Computed values

ωB97M-V/SMD//B3LYP-D4 predicts that the oxidative attack of H₂O₂ on the Ga–P bond of the Ga(OH)₂(H₂O)–PH₂ cluster model of GaP in water (multistep oxidation in 1 M etchant with 4 extra explicit solvent waters) (remark: this method missed its lab check; probably too high, as this functional overestimates saddles with a long O-O bond; the metal has fewer neighbors than in many solids, so may react far more easily than its film; the metal may hold too few waters; ωB97M-V's barriers on metals are below measured ones) has a gas-phase electronic component of the free-energy barrier at 25 °C of 153.8 kJ/mol, a continuum solvation contribution to the Gibbs energy of activation at 25 °C of -24.2 kJ/mol, a zero-point component ΔE_ZPE of the Gibbs activation energy at 25 °C of -19.0 kJ/mol, a thermal enthalpy contribution to the Gibbs free energy of activation at 25 °C of 6.3 kJ/mol and an activation entropy term −TΔS‡ at 25 °C of -15.7 kJ/mol.
ωB97M-V/SMD//B3LYP-D4 predicts that the aqueous cleavage of the Zn-O bond of Zn(OH)(H2O)2-OGa(OH)2(H2O) (a cluster model of an oxide of In, Ga, Zn or Sn, such as IGZO or ITO) by H2O2 (keeping its O-O bond) (3 additional explicit water molecules, 1 M etchant, pathway in which the metal first binds the incoming group) (remark: this method missed its lab check; the metal has fewer neighbors than in many solids, so may react far more easily than its film; the metal may hold too few waters; ωB97M-V's barriers on metals are below measured ones; forms with a further bridge, which can be much lower, were left out) has a gas-phase electronic component of the free-energy barrier at 25 °C of 36.1 kJ/mol, a continuum solvation contribution to the Gibbs energy of activation at 25 °C of 1.9 kJ/mol, a zero-point component ΔE_ZPE of the Gibbs activation energy at 25 °C of -14.9 kJ/mol, a thermal enthalpy contribution to the Gibbs free energy of activation at 25 °C of -3.7 kJ/mol and an activation entropy term −TΔS‡ at 25 °C of 7.0 kJ/mol.
ωB97M-V/SMD//B3LYP-D4 predicts that the aqueous cleavage of the Ge-O bond of Ge(GeH3)2(OH)-OGeH3 (a cluster model of germanium's native oxide) by HF2⁻ (3 further explicit waters, etchant at 1 mol/L, associative path) (remark: this method missed its lab check) has a gas-phase electronic component of the free-energy barrier at 25 °C of -54.0 kJ/mol, a continuum solvation contribution to the Gibbs energy of activation at 25 °C of 33.2 kJ/mol, a zero-point component ΔE_ZPE of the Gibbs activation energy at 25 °C of 7.8 kJ/mol, a thermal enthalpy contribution to the Gibbs free energy of activation at 25 °C of 1.6 kJ/mol and an activation entropy term −TΔS‡ at 25 °C of 53.1 kJ/mol.
ωB97M-V/SMD//B3LYP-D4 predicts that the cleavage of the Si–O bond of Si(OH)₃-OH by F⁻ in water (6 additional explicit water molecules, 1 M etchant, associative mechanism) (remark: this method missed its lab check) has a gas-phase electronic component of the free-energy barrier at 25 °C of -19.5 kJ/mol, a continuum solvation contribution to the Gibbs energy of activation at 25 °C of 32.0 kJ/mol, a zero-point component ΔE_ZPE of the Gibbs activation energy at 25 °C of 2.7 kJ/mol, a thermal enthalpy contribution to the Gibbs free energy of activation at 25 °C of -0.7 kJ/mol and an activation entropy term −TΔS‡ at 25 °C of 51.0 kJ/mol.